DFT results

one HF molecule on free-standing monolayer h-BN with a ten-atom hole (two fused rings) whose 8 rim atoms each carry one H, the relaxed defect's two sides differ, and one is called the upper, in its physisorption well on the upper side | r²SCAN+rVV10 | minimum molecule–sheet distance d(H_mol–B_sheet): 2.63 Å | F-H bond length in the molecule: 0.942 Å | largest shift in position of a sheet atom: 0.63 Å | total magnetic moment: 0.00 Bohr magnetons